| crystal | symmetry | theory | remark | result |
|---|---|---|---|---|
| MnRuO$_{7}$S | P$\bar{1}$ | r2SCAN+U+rVV10 | the magnetic order is undecided | μ$_{0M}$ 0.20 T; modulus of the electron spin polarization P(E$_{F}$) 93 %; lowest energy among non-FM spin configurations, referenced to FM 0.0 meV per magnetic atom |
| Ti6VTc3O20 | I41md | r2SCAN+U | - | μ$_{0M}$ 0.00 T; lowest energy among non-FM spin configurations, referenced to FM -46.6 meV per magnetic atom |
| Ni$_{2}$Gd$_{2}$O$_{5}$ | Pbam | r2SCAN+U | the magnetic order is undecided | μ$_{0M}$ 0.00 T; lowest energy among non-FM spin configurations, referenced to FM -35 meV per magnetic atom |
| BiSi$_{2}$O$_{4}$ | C2 | r2SCAN+rVV10 | - | μ$_{0M}$ 0.00 T; modulus of the electron spin polarization P(E$_{F}$) 0.00 %; lowest energy among non-FM spin configurations, referenced to FM -7 meV per magnetic atom |
| Ni$_{2}$ZnGeO$_{5}$ | Imma | r2SCAN+U | - | μ$_{0M}$ 0.00 T; lowest energy among non-FM spin configurations, referenced to FM -50 meV per magnetic atom |
| double perovskite IrCaBa$_{2}$O$_{6}$ | - | HSE06 | - | μ$_{0M}$ 0.00 T |
| IrHfAg$_{2}$O$_{5}$ | C2/m | r²SCAN | - | μ$_{0M}$ 0.00 T; lowest energy among non-FM spin configurations, referenced to FM -2 meV per magnetic atom |
| Sn$_{2}$FeGe | Cmcm | r²SCAN | the magnetic order is undecided | μ$_{0M}$ 0.30 T; modulus of the electron spin polarization P(E$_{F}$) 26 % |
| IrVO4 | I41md | r²SCAN | - | μ$_{0M}$ 0.00 T |
| CaCu3Tc4O12 | Im-3 | r2SCAN+U | the magnetic order is undecided | μ$_{0M}$ 0.00 T |